Al5CoHf [P4/mmm, #123], Al_Hf^0, simulation box of 28 atoms / DFT (r2SCAN) / mean outward NN displacement Δr around the defect -0.033 Å / maximum host-atom displacement 0.062 Å
Y2SbTe [R-3m], neutral Sb vacancy, 28-atom cell / DFT (r2SCAN) / mean outward NN displacement Δr around the defect -0.006 Å / maximum host-atom displacement 0.033 Å
CsKPdH2 [I4mm], neutral H vacancy (5-fold site), 25-atom cell / hybrid DFT (HSE06) / mean outward NN displacement Δr around the defect 0.074 Å / maximum host-atom displacement 0.074 Å
Hf2Pd9V [P4/mmm, #123], Pd_Hf^0, simulation box of 24 atoms / DFT-PBEsol / mean outward NN displacement Δr around the defect 0.013 Å / maximum host-atom displacement 0.127 Å